According to ωB97M-V//ωB97X-D3(BJ), gaseous Zr(NMe2)3(OSiH3) (name: tris(dimethylamido)(siloxo)zirconium) (remark: the ion is at best metastable) has a Zr 4d AO contribution to the excess-electron MO (optimized anion) of 77 %, a Zr 5s AO contribution to the excess-electron MO (optimized anion) of 12 % and a root-mean-square (RMS) radius of the orbital occupied by the extra electron in the geometry-optimized anion of 1.8 Å.